Calculated properties

ZrSn2Se6 (R-3) by GGA-PBEsol => average DOS within approximately ±0.2 eV of the Fermi level 0.167 states/eV per atom
Al3CuRu2 (Cmmm) by r²SCAN => volume 13.1 Å^3/atom
Ga4CdP4S (R3m) by GGA-PBEsol => CBM effective mass 0.14 m_e
CuCa2Si (Fm-3m) by r²SCAN => average DOS within approximately ±0.2 eV of the Fermi level 0.420 states/eV per atom, avg. Fermi velocity v_F 5.335 10⁵ m/s, Drude ħω_p (rms average over x, y and z) 4.255 eV, product of resistivity and electron mean free path, averaged over directions 15.86 10⁻¹⁶ Ω m²
AlGaScN3 (I4mm), -0.8% uniaxial strain along [001] by PET-OMat-S (machine-learned potential) => ΔE vs. the undeformed cell 0.490 meV/atom, σ (uniaxial, tension positive) -1.994 GPa
MnMgSi (P4/nmm) by rVV10 (remark: not the ground state) => total magnetic moment per atom 0.57 μB/atom
SnV2Ti (Ama2) by GGA-PBEsol (remark: without LO-TO splitting) => highest phonon wavenumber at q = 0 (without LO–TO splitting) 283 cm^-1
Zn2OCl2 (P-3m1) by r²SCAN+D3(BJ) => harmonic mean of the directional hole effective masses 1.034 m_e